At the r²SCAN level, V_Ga× in CsCl-type RhGa (32-atom simulation cell) shows an electronic DOS in a window of about ±0.4 eV centered on the Fermi energy of 0.226 states/eV per atom. At the HSE level, InSn3 in I4/mmm shows an electronic DOS in a window of about ±0.4 eV centered on the Fermi energy of 0.470 states/eV per atom. According to HSE, MgZr3 in Pmmn, #59 has an electronic DOS in a window of about ±0.4 eV centered on the Fermi energy of 0.782 states/eV per atom. According to r²SCAN+SOC, V_Sb× in BaAu2SnSb in I-4m2, #119 (25-atom simulation cell) has an electronic DOS in a window of about ±0.4 eV centered on the Fermi energy of 0.440 states/eV per atom. At the HISS level, Li substituting for Al in V2AlC MAX phase in P63/mmc (1 in 8) shows an electronic DOS in a window of about ±0.4 eV centered on the Fermi energy of 0.428 states/eV per atom. At the MS-PBEl level, a neutral Mg-on-Rh antisite in Mg4RhNi in P4/mmm (24-atom cell) shows an electronic DOS in a window of about ±0.4 eV centered on the Fermi energy of 0.423 states/eV per atom. At the HSE level, Ni_Cr in V7Cr in I4/mmm, #139 (1 out of 4) shows an electronic DOS in a window of about ±0.4 eV centered on the Fermi energy of 1.000 states/eV per atom. According to r²SCAN, Sc6MnAs2 in P-62m, #189 has an electronic DOS in a window of about ±0.4 eV centered on the Fermi energy of 0.769 states/eV per atom. According to vdW-DF-cx, NbRu3Ni2Al4 in Amm2 has an electronic DOS in a window of about ±0.4 eV centered on the Fermi energy of 0.483 states/eV per atom. At the r²SCAN+D3(BJ)-ATM level, a neutral Si vacancy in CaNbSi2O7 in C2 (33-atom cell) shows an electronic DOS in a window of about ±0.4 eV centered on the Fermi energy of 0.320 states/eV per atom. At the LDA level, body-centered cubic gold shows an electronic DOS in a window of about ±0.4 eV centered on the Fermi energy of 0.251 states/eV per atom. According to r²SCAN, Ca_Ru in layered perovskite distrontium ruthenate (1 out of 5) (remark: doubtful: the average over energy may be far from the value at the Fermi level itself, and can even change the other way) has an electronic DOS in a window of about ±0.4 eV centered on the Fermi energy of 0.443 states/eV per atom.